{"formula": "(101)-oriented alpha-cristobalite SiO2 with 4.9 Q3 Si-OH surface sites per nm²", "case": "band of the Si-O stretch of OH bonded to Si (mixed with the motion of the slab's own bonds; one mode per cell) at the reacting site before the step O-HfCl3* + MeOH → O-HfCl2(OMe)* + HCl (earlier: HfCl4 binds at O-H and loses Cl as HCl), A_cell = 1.6 nm²", "xc": "PBEsol", "remark": "not checked against measurements", "per-cell infrared absorption intensity for light polarized normal to the surface [km/mol]": 2.5}